| Crystal | Symmetry | Theory | Result |
|---|---|---|---|
| Au2CaSr4O8 | I4/mmm | HSE06 | calculated bandgap 2.83 eV |
| SnTi2Zr | Cmcm | r2SCAN | product of resistivity and electron mean free path along the least favourable axis 42.2 ×10⁻¹⁶ Ω m² |